Simulation summary

When Sn₂TiTaO₆ (Pmm2) (+2% (001) biaxial strain, out-of-plane dimension fixed) is calculated with r2SCAN, the average nearest-neighbour interatomic distance is 2.002 Å, the shortest bond length from Ta to its first coordination sphere is 1.845 Å and the largest Ta–ligand distance in the first coordination shell is 2.267 Å.
When NiCu (Pm-3m) is calculated with PBEsol (remark: without LO-TO splitting), the top zone-centre optical mode is 274 cm-1.
We ran PBEsol on ordered Mg₀.₅Zn₀.₅O (R3m) (+2.4% (0001) biaxial strain) and found that its ε_⊥ (normal to the (0001) plane) is -1.776 %.
We ran PBEsol on FePI (Pmn2₁) (uniaxial strain ε = +1% along [010]) (remark: without LO-TO splitting) and found that its top zone-centre optical mode is 398 cm-1.
When Sn₂HgSeTe₂ (P3m1) is calculated with PBEsol, the D_calc is 7.623 g/cm³, the average nearest-neighbour interatomic distance is 3.006 Å, the a-axis lattice constant is 4.305 Å, the unit cell dimension c is 10.48 Å and the average distance from the Hg site to its 6 nearest neighbors is 2.996 Å.
When ordered Ge₀.₂₅Si₀.₇₅O₂ (C2) (+2.4% (001) biaxial strain, out-of-plane dimension fixed) is calculated with PBEsol, the theoretical lowest direct bandgap is 4.708 eV.
We ran PBE on ZnTlGaO₄ (R3m) (uniaxial strain ε = -2% along [11-20]) and found that its strain averaged over the two transverse directions is 0.701 %.
We ran PET-MAD-S 1.6 (machine-learned potential) on In₂AlSb₃ (P-3m1) and found that its volume per atom is 26.5 Å³/atom.
We ran SevenNet-l3i5 (machine-learned potential) on Ca2ZrSnO6 (Pmm2) and found that its volume per atom is 14.3 Å³/atom.
When WCo₇ (P4/mmm) is calculated with PBEsol, the D(E) averaged from about 0.2 eV below to about 0.2 eV above E_F is 0.942 states/eV per atom, the spin polarization ratio near the Fermi energy is -57.48 % and the largest local spin magnetic moment μ_spin is 1.864 Bohr magnetons.
When TaRuRhCo (Pmmm) (uniaxial strain ∥ [010]: +3%, transverse dimensions constant) is calculated with PET-OMat-S (machine-learned potential), the wavenumber of the lowest-lying optical phonon at the Brillouin zone centre (negative if imaginary) is 110.9 cm-1.
We ran PBE on a sheet of ScSbSeTe2 (remark: doubtful) and found that its valence band maximum below the vacuum level is 5.09 eV.